Relaxed structures from a DFT study of interstitial O near the interface of SiO2 on 4H-SiC(1-100)

They can include metastable forms and reference structures, such as a clean host or a free molecule. Learned potentials proposed many of the starting structures, and made any amorphous part.

A periodic cell (C80H4O70Si112, charge +2), relaxed in r2SCAN:
266
Lattice="12.3112 0 0 0 10.0772 0 -0.1149 0.7693 25.09" pbc="T T T"
C 4.635 7.197 0.119
Si 7.628 5.164 0.171
Si 4.545 5.277 0.151
C 7.79 7.071 0.185
C 1.49 7.19 0.2
H 3.05 10.05 0.158
Si 10.755 5.142 0.308
Si 1.499 5.295 0.276
C 10.744 7.046 0.313
Si -0.006 2.669 1.145
Si 6.105 2.702 1.132
Si 3.041 2.793 1.122
C 6.088 4.587 1.052
C 9.168 4.559 1.12
Si 3.065 7.778 1.102
Si 6.16 7.796 1.069
Si 9.193 2.713 1.221
C 0.002 4.559 1.153
C 3.05 4.69 1.173
Si 9.222 7.804 1.214
Si 12.297 7.789 1.168
C 3.056 9.646 1.18
C 6.183 9.67 1.15
C 9.207 9.678 1.169
C 12.243 9.66 1.176
Si 1.509 0.213 2.03
Si 4.599 0.22 2.016
C 1.537 2.106 2.028
C 4.564 2.115 2.007
Si 7.672 0.211 2.088
Si 10.738 0.211 2.091
C 7.644 2.103 2.066
C 10.756 2.102 2.066
Si 6.117 5.231 2.868
Si 9.19 5.228 2.904
Si 12.291 5.219 2.929
Si 3.053 5.267 2.932
C 6.156 7.132 2.851
C 9.217 7.127 2.936
C 12.288 7.12 2.923
C 3.062 7.156 2.897
Si 1.519 2.724 3.81
Si 4.579 2.726 3.796
Si 7.659 2.723 3.826
Si 10.75 2.722 3.829
C 1.518 4.615 3.832
C 4.593 4.617 3.801
C 7.654 4.613 3.797
C 10.738 4.611 3.808
Si 1.521 7.767 3.814
Si 4.602 7.771 3.782
Si 7.666 7.758 3.817
Si 10.759 7.756 3.838
C 7.678 9.642 3.842
C 10.745 9.641 3.847
C 1.508 9.653 3.811
C 4.604 9.657 3.797
Si -0.023 0.203 4.722
Si 3.052 0.202 4.697
Si 6.128 0.206 4.708
Si 9.211 0.202 4.735
C -0.022 2.1 4.709
C 3.051 2.098 4.698
C 6.12 2.098 4.692
C 9.209 2.098 4.715
Si 1.508 5.243 5.607
Si 4.591 5.244 5.579
Si 7.663 5.243 5.582
Si 10.741 5.242 5.591
C 1.514 7.137 5.597
C 4.6 7.14 5.567
C 7.673 7.135 5.587
C 10.751 7.132 5.605
Si 3.044 2.722 6.47
Si 6.127 2.721 6.46
Si 9.213 2.722 6.49
Si 12.28 2.723 6.483
C 3.055 4.612 6.492
C 6.124 4.609 6.465
C 9.209 4.611 6.481
C 12.273 4.612 6.496
Si -0.027 7.759 6.504
Si 3.059 7.758 6.482
Si 6.133 7.763 6.475
Si 9.211 7.761 6.494
C -0.025 9.646 6.496
C 3.05 9.647 6.476
C 6.134 9.649 6.479
C 9.218 9.648 6.503
C 4.591 2.094 7.332
C 1.5 2.095 7.362
C 7.668 2.096 7.355
C 10.755 2.103 7.398
Si 1.509 10.277 7.381
Si 4.588 10.276 7.36
Si 7.673 10.28 7.375
Si 10.754 10.281 7.401
Si 6.123 5.242 8.235
C 6.145 7.133 8.243
Si 3.053 5.239 8.281
Si 9.21 5.246 8.263
Si 12.264 5.242 8.282
C -0.037 7.133 8.288
C 3.061 7.132 8.268
C 9.212 7.136 8.269
Si 1.488 2.713 9.132
Si 4.59 2.721 9.085
Si 7.665 2.724 9.123
C 7.658 4.61 9.105
Si 4.619 7.747 9.147
C 4.596 9.631 9.127
C 7.681 9.649 9.146
Si 10.757 2.728 9.185
C 1.49 4.601 9.157
C 4.61 4.609 9.171
C 10.729 4.617 9.216
Si 1.513 7.756 9.162
Si 7.675 7.764 9.156
Si 10.731 7.761 9.192
C 1.503 9.643 9.16
C 10.76 9.649 9.18
C 3.053 2.059 9.927
C 6.112 2.085 9.966
C 9.199 2.09 10.024
Si 3.057 10.24 10.025
Si 6.128 10.277 10.003
C -0.013 2.108 10.119
Si -0.021 10.28 10.099
Si 9.218 10.282 10.053
Si 7.646 5.256 10.85
Si 1.481 5.248 10.929
C 1.516 7.137 10.938
C 4.661 7.129 10.933
C 7.677 7.147 10.939
Si 4.642 5.236 10.988
Si 10.724 5.269 11.023
C 10.709 7.158 11.001
Si 3.035 2.716 11.626
Si 6.056 2.696 11.713
Si 9.222 2.696 11.786
C 3.033 4.6 11.756
C 9.113 4.569 11.793
Si 3.104 7.707 11.792
Si -0.032 7.77 11.825
Si 6.169 7.813 11.839
C 3.071 9.581 11.81
C 6.136 9.69 11.768
C 9.219 9.701 11.839
Si -0.018 2.766 11.933
C 6.211 4.562 11.868
C -0.048 4.656 11.945
Si 9.168 7.824 11.891
C -0.021 9.633 11.893
C 4.516 2.101 12.603
C 1.619 2.048 12.681
C 7.602 2.123 12.651
C 10.73 2.087 12.73
Si 1.557 10.214 12.731
Si 4.59 10.286 12.672
Si 7.651 10.328 12.688
Si 10.755 10.29 12.806
O 8.709 4.942 13.159
O 3.284 6.935 13.241
O 12.244 7.113 13.323
Si 7.155 4.469 13.538
Si 2.992 5.345 13.472
O 6.367 7.494 13.461
O 8.951 7.563 13.517
Si 0.077 5.518 13.647
H 10.66 2.484 13.753
O 7.341 2.838 13.874
O 2.123 2.518 13.966
H 4.629 9.829 14.075
Si 3.77 2.78 14.154
O 1.563 5.242 14.204
O 7.599 9.723 14.196
O 4.009 4.405 14.332
O 1.708 9.698 14.254
Si 7.631 8.092 14.353
O 10.788 9.813 14.362
O 11.38 5.115 14.831
O 6.647 5.103 14.887
O 4.215 2.061 15.499
Si 1.708 8.965 15.706
O 2.723 7.689 15.76
O 7.592 7.827 15.941
Si 11.135 9.42 15.907
O 0.17 8.511 15.97
Si 11.326 4.728 16.409
Si 6.098 5.138 16.415
O 5.036 6.364 16.434
O 10.973 3.148 16.486
O 9.876 8.731 16.61
O 11.468 0.65 16.767
Si 3.942 7.472 16.826
O 2.231 10.042 16.81
Si 4.204 2.8 16.948
O 5.504 3.742 16.984
O 2.974 3.843 17.087
O 10.127 5.543 17.108
O 4.577 8.974 17.082
O 0.458 4.937 17.162
O 7.416 5.29 17.285
Si 8.427 8.409 17.25
Si 11.686 2.057 17.449
O 0.941 2.408 17.616
Si 1.541 3.899 17.817
Si 3.556 10.086 17.758
O 4.143 1.517 17.948
O 7.678 9.705 17.939
Si 8.791 5.607 18.026
O 3.242 7.027 18.228
O 8.611 7.212 18.359
O 11.084 2.173 18.934
O 8.916 4.453 19.174
O 3.215 9.487 19.238
O 1.825 4.21 19.378
Si 7.896 10.355 19.447
Si 3.506 7.912 19.56
O 9.471 10.022 19.613
O 7.768 1.931 19.713
O 5.062 7.726 19.925
O 0.224 8.095 19.869
Si 8.537 3.314 20.29
O 11.15 8.036 20.353
Si 11.265 2.163 20.536
O 6.975 9.464 20.482
O 2.551 7.364 20.731
Si 10.467 9.493 20.742
Si 1.268 4.232 20.889
Si 6.18 8.126 21.002
O 9.863 2.776 21.067
O 0.19 3.043 21.081
O 0.558 5.673 21.128
Si 0.98 7.226 21.068
O 11.488 10.703 21.051
O 7.068 6.791 21.254
O 7.784 4.23 21.439
O 2.502 4.019 21.956
O 9.475 9.081 21.95
Si 7.836 5.684 22.158
O 9.287 6.44 22.407
O 5.422 8.341 22.416
O 0.65 7.933 22.482
Si 9.34 7.932 23.035
O 2.938 9.019 23.128
Si 2.784 4.465 23.478
Si 1.402 8.816 23.596
Si 4.487 8.941 23.561
O 4.127 5.389 23.748
O 7.308 5.498 23.7
O 0.754 10.318 23.661
O 5.001 10.493 23.712
O 7.659 0.916 23.849
O 10.499 0.903 23.874
O 1.504 5.407 23.878
O 7.984 8.27 23.935
H 10.716 5.484 23.995
O 10.608 8.208 24.038
Si 6.183 1.133 24.536
Si 11.989 1.065 24.541
Si 9.078 1.236 24.58
O 2.881 3.241 24.582
O 5.966 2.739 24.744
O -0.082 2.68 24.757
O 9.083 2.855 24.808

A periodic cell (C80H4O70Si112), relaxed in r2SCAN:
266
Lattice="12.3112 0 0 0 10.0772 0 -0.1149 0.7693 25.09" pbc="T T T"
C 4.62 7.198 0.145
Si 7.638 5.193 0.179
Si 4.543 5.279 0.166
C 7.788 7.099 0.167
H 3.051 10.038 0.173
Si 10.769 5.161 0.336
Si 1.5 5.293 0.311
C 10.763 7.057 0.346
C 1.512 7.187 0.255
Si 6.181 7.787 1.036
Si 6.112 2.707 1.136
Si 3.044 2.787 1.139
C 6.093 4.593 1.05
C 9.169 4.562 1.117
Si 3.075 7.771 1.135
Si -0.002 2.663 1.156
Si 9.199 2.716 1.221
C 0.004 4.55 1.172
C 3.052 4.682 1.186
Si 9.233 7.779 1.176
Si 12.296 7.771 1.182
C 3.058 9.641 1.198
C 6.181 9.67 1.154
C 9.208 9.673 1.171
C 12.246 9.65 1.188
Si 1.511 0.206 2.039
Si 4.608 0.216 2.022
C 1.539 2.098 2.035
C 4.571 2.114 2.011
Si 7.679 0.205 2.085
Si 10.736 0.202 2.093
C 7.649 2.102 2.064
C 10.755 2.096 2.069
C 6.163 7.131 2.842
Si 6.122 5.231 2.872
Si 9.193 5.228 2.907
Si 12.294 5.213 2.946
Si 3.058 5.261 2.948
C 3.068 7.149 2.921
C 9.219 7.125 2.931
C 12.294 7.114 2.941
Si 1.522 2.718 3.818
Si 4.584 2.722 3.802
Si 7.663 2.72 3.826
Si 10.751 2.717 3.833
C 1.521 4.608 3.841
C 4.598 4.613 3.806
C 7.656 4.608 3.797
C 10.737 4.605 3.813
Si 7.675 7.749 3.803
Si 10.756 7.746 3.831
Si 1.523 7.758 3.823
Si 4.616 7.765 3.78
C 1.509 9.646 3.82
C 7.679 9.638 3.842
C 10.745 9.634 3.85
C 4.606 9.653 3.803
Si 3.057 0.195 4.697
Si 6.134 0.199 4.707
Si 9.212 0.194 4.732
Si 12.288 0.196 4.721
C -0.022 2.094 4.711
C 3.054 2.092 4.7
C 6.124 2.093 4.692
C 9.209 2.092 4.716
Si 1.51 5.237 5.616
Si 4.595 5.238 5.583
Si 7.665 5.238 5.583
Si 10.741 5.237 5.595
C 1.515 7.132 5.606
C 4.605 7.135 5.57
C 7.673 7.13 5.583
C 10.749 7.128 5.606
Si 3.047 2.716 6.473
Si 6.129 2.715 6.461
Si 9.213 2.717 6.492
Si 12.28 2.718 6.486
C 3.056 4.607 6.495
C 6.125 4.603 6.464
C 9.208 4.606 6.481
C 12.272 4.607 6.498
Si -0.029 7.753 6.502
Si 3.062 7.752 6.481
Si 6.139 7.756 6.472
Si 9.211 7.755 6.489
C -0.027 9.641 6.497
C 3.05 9.641 6.478
C 6.135 9.643 6.479
C 9.216 9.643 6.503
C 4.592 2.088 7.329
C 1.5 2.09 7.361
C 7.667 2.09 7.356
C 10.753 2.099 7.398
Si 1.51 10.272 7.376
Si 4.591 10.269 7.355
Si 7.674 10.274 7.372
Si 10.753 10.276 7.397
Si 6.122 5.234 8.235
C 6.144 7.126 8.243
Si 3.053 5.232 8.283
Si 9.208 5.238 8.264
Si 12.261 5.235 8.284
C 3.06 7.127 8.269
C 9.21 7.131 8.268
C 12.272 7.128 8.29
Si 1.487 2.707 9.133
Si 4.592 2.713 9.084
Si 7.663 2.716 9.125
C 7.655 4.604 9.098
Si 4.62 7.74 9.143
C 4.594 9.624 9.124
C 7.678 9.642 9.145
Si 10.751 2.723 9.189
C 1.488 4.597 9.155
C 4.607 4.602 9.168
C 10.727 4.615 9.214
Si 1.512 7.751 9.156
Si 7.674 7.757 9.154
Si 10.728 7.758 9.189
C 1.501 9.638 9.157
C 10.755 9.647 9.178
C 3.052 2.055 9.92
C 6.107 2.078 9.962
C 9.195 2.088 10.024
Si 3.058 10.234 10.015
Si 6.126 10.272 9.996
Si 9.213 10.281 10.049
C -0.017 2.107 10.112
Si -0.024 10.279 10.088
Si 7.643 5.243 10.846
Si 1.479 5.242 10.926
C 1.514 7.133 10.936
C 4.658 7.12 10.929
C 7.674 7.141 10.941
Si 4.643 5.226 10.983
Si 10.715 5.266 11.025
C 10.704 7.159 11.002
Si 3.031 2.703 11.62
Si 6.061 2.682 11.717
Si 9.205 2.695 11.797
C 3.03 4.592 11.752
C 9.116 4.571 11.778
Si 3.106 7.702 11.782
Si -0.035 7.771 11.815
Si 6.165 7.81 11.832
C 3.068 9.573 11.803
C 6.132 9.683 11.763
C 9.213 9.7 11.839
Si -0.02 2.761 11.933
C 6.201 4.555 11.855
C -0.051 4.658 11.94
Si 9.164 7.824 11.89
C -0.025 9.633 11.884
C 4.51 2.094 12.603
C 7.599 2.124 12.631
C 1.603 2.05 12.655
C 10.728 2.095 12.718
Si 1.559 10.221 12.702
Si 4.587 10.28 12.659
Si 7.642 10.337 12.675
Si 10.753 10.3 12.786
O 8.69 4.954 13.15
O 3.281 6.927 13.236
O 12.24 7.116 13.32
Si 7.145 4.453 13.518
Si 2.986 5.336 13.46
O 6.357 7.507 13.462
O 8.944 7.575 13.525
Si 0.075 5.518 13.631
H 10.659 2.481 13.745
O 7.304 2.842 13.886
O 2.108 2.526 13.955
Si 3.751 2.77 14.139
H 4.624 9.82 14.063
O 1.559 5.251 14.203
O 1.701 9.704 14.235
O 7.591 9.736 14.192
O 3.991 4.397 14.341
Si 7.62 8.106 14.35
O 10.805 9.833 14.353
O 6.608 5.126 14.846
O 11.384 5.123 14.832
O 4.159 2.057 15.505
Si 1.709 8.972 15.677
O 2.731 7.7 15.751
O 7.559 7.844 15.946
Si 11.125 9.41 15.888
O 0.175 8.518 15.971
O 10.987 3.115 16.447
Si 11.329 4.699 16.394
Si 6.085 5.128 16.372
O 5.027 6.359 16.461
O 9.857 8.679 16.537
O 11.421 0.617 16.801
Si 3.935 7.474 16.829
O 2.237 10.048 16.783
Si 4.189 2.803 16.943
O 5.496 3.732 16.95
O 10.128 5.485 17.125
O 4.579 8.972 17.1
O 2.981 3.858 17.159
O 0.449 4.91 17.173
O 7.42 5.243 17.223
Si 8.435 8.378 17.251
Si 11.692 2.039 17.433
O 0.959 2.373 17.552
Si 3.55 10.095 17.742
Si 1.521 3.867 17.837
O 4.155 1.516 17.945
Si 8.769 5.554 18.004
O 7.697 9.664 17.991
O 3.206 7.044 18.222
O 8.59 7.154 18.331
O 11.143 2.239 18.926
O 8.849 4.413 19.168
O 10.096 9.321 19.233
O 3.17 9.517 19.218
O 1.736 4.145 19.413
Si 7.737 10.399 19.469
Si 3.385 7.936 19.564
O 9.359 10.492 19.722
O 7.561 1.969 19.761
O 4.908 7.713 20.04
Si 8.458 3.301 20.31
O 11.965 8.06 20.351
Si 11.221 2.117 20.535
O 6.892 9.431 20.483
O 2.287 7.45 20.621
Si 10.897 9.231 20.677
Si 1.187 4.204 20.931
O 9.793 2.717 21.032
Si 6.104 8.09 21.047
O 11.579 10.67 20.991
O 0.467 5.645 21.131
O 0.1 3.032 21.152
O 7.024 6.77 21.241
Si 0.784 7.222 21.156
O 7.745 4.231 21.457
O 9.781 8.871 21.793
O 2.445 4.024 21.977
Si 7.816 5.691 22.175
O 9.284 6.397 22.387
O 5.422 8.315 22.485
O 0.686 7.822 22.638
Si 9.425 7.902 23.02
O 2.935 9.02 23.138
Si 2.76 4.466 23.502
Si 4.474 8.939 23.61
O 7.288 5.509 23.708
Si 1.419 8.796 23.674
O 0.749 10.293 23.673
O 5.001 10.493 23.72
O 4.105 5.394 23.754
O 7.659 0.918 23.852
O 10.497 0.887 23.871
O 1.483 5.397 23.911
O 8.035 8.266 23.851
H 10.728 5.5 24.023
O 10.68 8.167 24.019
Si 11.984 1.047 24.557
Si 6.185 1.132 24.551
Si 9.081 1.227 24.593
O 2.879 3.235 24.592
O 5.968 2.74 24.745
O -0.083 2.664 24.766
O 9.092 2.849 24.808

A periodic cell (C80H4O70Si112, charge -1, net moment 1 μB), relaxed in r2SCAN:
266
Lattice="12.3112 0 0 0 10.0772 0 -0.1149 0.7693 25.09" pbc="T T T"
C 4.617 7.197 0.11
Si 7.625 5.179 0.18
Si 4.535 5.282 0.151
C 7.754 7.082 0.223
C 1.485 7.194 0.195
H 3.042 10.044 0.16
Si 10.753 5.161 0.328
Si 1.485 5.306 0.291
C 10.739 7.057 0.348
C 6.079 4.583 1.049
Si 6.155 7.779 1.044
Si 6.098 2.701 1.132
Si 3.03 2.796 1.11
C 9.16 4.557 1.123
Si 3.06 7.772 1.081
Si 9.19 2.714 1.225
Si 12.3 2.667 1.151
C 12.303 4.553 1.164
C 3.038 4.69 1.175
Si 9.215 7.771 1.194
Si 12.287 7.772 1.154
C 3.048 9.641 1.183
C 6.17 9.665 1.155
C 9.197 9.668 1.176
C 12.239 9.652 1.184
Si 1.504 0.205 2.028
Si 4.595 0.213 2.01
C 1.532 2.099 2.027
C 4.553 2.112 2.001
Si 7.667 0.199 2.083
Si 10.73 0.198 2.088
C 7.637 2.097 2.066
C 10.748 2.094 2.07
C 6.145 7.126 2.849
Si 6.111 5.226 2.866
Si 9.185 5.223 2.908
Si 12.286 5.213 2.935
Si 3.048 5.263 2.933
C 9.212 7.12 2.946
C 12.288 7.114 2.925
C 3.056 7.151 2.892
Si 1.516 2.717 3.809
Si 4.572 2.718 3.791
Si 7.653 2.715 3.825
Si 10.746 2.713 3.83
C 1.514 4.607 3.835
C 4.586 4.609 3.801
C 7.648 4.604 3.797
C 10.732 4.601 3.812
Si 7.663 7.744 3.804
Si 10.753 7.742 3.827
Si 1.517 7.756 3.805
Si 4.6 7.761 3.77
C 1.503 9.645 3.813
C 4.596 9.65 3.798
C 7.67 9.633 3.843
C 10.74 9.631 3.849
Si 3.049 0.192 4.693
Si 6.124 0.194 4.703
Si 9.206 0.189 4.729
Si 12.284 0.192 4.717
C 3.045 2.089 4.698
C 6.113 2.089 4.69
C 9.203 2.088 4.716
C 12.285 2.091 4.71
Si 1.507 5.233 5.609
Si 4.588 5.234 5.577
Si 7.659 5.232 5.581
Si 10.739 5.232 5.592
C 1.513 7.128 5.597
C 4.596 7.131 5.565
C 7.668 7.125 5.585
C 10.749 7.123 5.604
Si 3.042 2.711 6.47
Si 6.123 2.709 6.458
Si 9.209 2.711 6.49
Si 12.278 2.713 6.484
C 3.052 4.602 6.493
C 6.12 4.598 6.463
C 9.205 4.601 6.481
C 12.27 4.602 6.496
Si -0.028 7.748 6.498
Si 3.058 7.747 6.477
Si 9.209 7.749 6.486
Si 6.131 7.75 6.468
C -0.029 9.636 6.496
C 3.046 9.637 6.477
C 6.13 9.638 6.479
C 9.214 9.637 6.502
C 4.587 2.082 7.33
C 1.497 2.084 7.362
C 7.663 2.085 7.354
C 10.751 2.093 7.397
Si 1.507 10.266 7.378
Si 4.587 10.264 7.356
Si 7.67 10.267 7.37
Si 10.753 10.27 7.397
Si 6.121 5.227 8.234
C 6.142 7.12 8.241
Si 3.053 5.225 8.282
Si 9.208 5.231 8.264
Si 12.263 5.229 8.283
C -0.036 7.122 8.287
C 3.06 7.121 8.267
C 9.211 7.125 8.266
Si 1.488 2.699 9.136
Si 4.59 2.706 9.086
Si 7.662 2.709 9.125
C 7.655 4.598 9.099
Si 4.619 7.733 9.144
C 4.593 9.618 9.126
C 7.679 9.636 9.144
Si 10.752 2.715 9.19
C 1.489 4.59 9.154
C 4.606 4.595 9.169
C 10.728 4.607 9.213
Si 1.514 7.744 9.158
Si 7.674 7.75 9.151
Si 10.732 7.75 9.186
C 1.502 9.631 9.161
C 10.76 9.64 9.18
C 3.052 2.048 9.926
C 6.108 2.072 9.963
C 9.196 2.081 10.023
Si 3.058 10.227 10.024
Si 6.127 10.264 9.998
Si 9.217 10.274 10.049
C -0.015 2.099 10.116
Si -0.019 10.271 10.098
Si 1.484 5.234 10.928
Si 7.645 5.234 10.851
C 1.519 7.126 10.937
C 4.662 7.112 10.93
C 7.68 7.133 10.935
Si 4.645 5.218 10.989
Si 10.72 5.257 11.025
C 10.712 7.151 10.996
Si 3.036 2.695 11.63
Si 6.064 2.674 11.722
Si 9.21 2.684 11.798
C 3.033 4.585 11.755
C 9.12 4.561 11.779
Si 3.111 7.695 11.787
Si -0.03 7.763 11.819
Si 6.172 7.799 11.833
C 3.072 9.566 11.811
C 6.137 9.673 11.762
C 9.222 9.692 11.836
Si -0.014 2.751 11.94
C 6.206 4.548 11.863
C -0.045 4.647 11.935
Si 9.173 7.816 11.88
C -0.013 9.625 11.899
C 4.516 2.086 12.606
C 7.605 2.111 12.628
C 1.612 2.041 12.67
C 10.732 2.084 12.722
Si 1.574 10.209 12.739
Si 4.595 10.271 12.667
Si 7.648 10.324 12.672
Si 10.76 10.287 12.801
O 8.696 4.939 13.152
O 3.285 6.921 13.237
O 12.236 7.1 13.318
Si 7.153 4.441 13.538
Si 2.993 5.33 13.469
O 6.379 7.487 13.458
O 8.964 7.56 13.509
Si 0.078 5.504 13.629
H 10.661 2.475 13.747
O 7.313 2.824 13.884
O 2.122 2.529 13.963
H 4.641 9.809 14.068
Si 3.769 2.764 14.154
O 1.561 5.243 14.2
O 7.604 9.717 14.185
O 4.008 4.393 14.334
Si 7.645 8.087 14.343
O 1.745 9.711 14.273
O 10.812 9.815 14.363
O 11.374 5.083 14.806
O 6.649 5.096 14.883
O 4.204 2.048 15.504
Si 1.77 8.973 15.734
O 2.779 7.697 15.781
O 7.633 7.818 15.932
Si 11.179 9.409 15.902
O 0.22 8.515 15.966
Si 11.33 4.698 16.384
Si 6.096 5.128 16.411
O 5.063 6.367 16.444
O 10.985 3.117 16.481
O 9.93 8.69 16.598
O 11.496 0.636 16.776
Si 3.972 7.469 16.901
O 2.274 10.035 16.857
Si 4.202 2.774 16.959
O 5.496 3.732 16.975
O 2.967 3.813 17.104
O 0.462 4.928 17.119
O 10.128 5.5 17.09
O 4.613 8.973 17.105
Si 8.476 8.383 17.243
O 7.425 5.253 17.278
Si 11.683 2.042 17.475
O 0.922 2.425 17.69
Si 1.538 3.921 17.835
Si 3.599 10.05 17.844
O 7.753 9.687 17.933
O 4.173 1.507 17.966
Si 8.797 5.568 18.019
O 3.259 6.99 18.252
O 8.645 7.175 18.342
O 11.03 2.135 18.939
O 8.927 4.417 19.169
O 3.283 9.49 19.31
O 1.79 4.314 19.372
Si 7.978 10.278 19.471
O 9.545 9.87 19.61
O 7.86 1.868 19.738
Si 3.289 7.831 19.688
O 5.032 7.795 19.827
O 1.549 7.847 19.886
Si 8.561 3.292 20.313
Si 11.269 2.152 20.544
O 11.36 8.054 20.48
O 7.026 9.411 20.476
Si 10.539 9.407 20.787
Si 1.19 4.351 20.871
Si 0.472 7.368 20.946
Si 6.115 8.1 20.937
O 0.182 3.08 21.02
O 9.887 2.788 21.102
O 0.368 5.737 21.066
O 3.204 6.967 21.097
O 11.492 10.703 21.064
O 6.995 6.746 21.229
O 7.799 4.227 21.441
O 2.408 4.091 21.947
O 9.501 9.123 21.998
Si 7.812 5.702 22.151
O 9.25 6.482 22.383
O 5.423 8.362 22.388
O 0.677 7.931 22.458
Si 9.323 7.962 23.071
O 2.93 9.074 23.141
Si 2.742 4.507 23.463
Si 4.482 8.934 23.535
Si 1.398 8.805 23.574
O 7.311 5.5 23.706
O 0.74 10.313 23.663
O 5.004 10.488 23.712
O 4.106 5.392 23.753
O 7.656 0.924 23.856
O 10.494 0.903 23.889
O 1.462 5.423 23.895
O 7.952 8.275 23.932
H 10.701 5.502 24.013
O 10.629 8.178 24.026
Si 6.178 1.124 24.543
Si 11.985 1.055 24.552
Si 9.073 1.228 24.596
O 2.853 3.266 24.563
O 5.959 2.733 24.746
O -0.089 2.674 24.765
O 9.08 2.85 24.815
